First-principles data

H₂O coadsorbed with acac on Rh(211) (acac preadsorbed at 1.7 nm⁻²), 1.78 nm² cell, acac: acetylacetonate by RPBE//rev-vdW-DF2 (remark: the same calculation in rev-vdW-DF2 missed its lab check on clean surfaces; the clean surface's cell may differ in width) → change in adsorption energy relative to the clean surface (positive = weaker binding) -0.16 eV
CH₃CH₂OH on the (0001) surface of ruthenium precovered with 5.9 CH₃ species per nm², 1.02 nm² of surface per periodic cell by r2SCAN+rVV10//rev-vdW-DF2 (remark: the same calculation in rev-vdW-DF2 missed its lab check on clean surfaces; it binds differently on the clean surface) → change in adsorption energy relative to the clean surface (positive = weaker binding) 0.45 eV
OH adsorbed on Ir(111) precovered with 1.9 (Cp) per nm², 1.61 nm² cell by r2SCAN+rVV10//rev-vdW-DF2 (remark: the same calculation in rev-vdW-DF2 missed its lab check on clean surfaces; the layer has a lower arrangement that the search missed; the clean surface's cell may differ in width) → change in adsorption energy relative to the clean surface (positive = weaker binding) -0.08 eV
adsorbed SiH₂I on the Si-terminated CoSi₂(111) slab with a preadsorbed iPr-dad coverage of 0.7 nm⁻², 1.49 nm² cell, iPr-dad: 1,4-diisopropyl-1,4-diazabutadiene by RPBE//rev-vdW-DF2 (remark: the same calculation in rev-vdW-DF2 missed its lab check on clean surfaces; the clean surface's cell may differ in width) → change in adsorption energy relative to the clean surface (positive = weaker binding) -0.06 eV
SiH2Cl2 adsorbed on Si-terminated C54-TiSi2(111) precovered with 5.9 I per nm², 1.36 nm² cell by RPBE//rev-vdW-DF2 (remark: the same calculation in rev-vdW-DF2 missed its lab check on clean surfaces; the surface itself rearranges; the layer rearranges into a lower form than its reference; an adsorbed state may be short-lived; it binds differently on the clean surface) → change in adsorption energy relative to the clean surface (positive = weaker binding) -0.12 eV
H* on Mo(321) at an acac* precoverage of 1.8 nm⁻², 1.67 nm² cell, acac: acetylacetonate by optB88-vdW//rev-vdW-DF2 (remark: the same calculation in rev-vdW-DF2 missed its lab check on clean surfaces; the layer has a lower arrangement that the search missed; the clean surface's cell may differ in width) → change in adsorption energy relative to the clean surface (positive = weaker binding) 0.01 eV